Computed values

Crystal & System & Method & Remark & Total stretching-mode intensity I$_{IR}$ after the reaction step (surface-normal field) [km/mol] \\
\hline
(101) surface of α-cristobalite SiO$_{2}$ with 4.9 Q³ silanols/nm² & those unreacted O-H bonds that were held in place (4 per cell) around the step O-HfCl3* + H2O2 → O-HfCl2(OOH)* + HCl (earlier: HfCl4 binds at O-H and loses Cl as HCl), computational cell 1.6 nm² in area & finite-field PBEsol & not checked against measurements; the product may have lower forms; each bond is taken as a local mode & 164 \\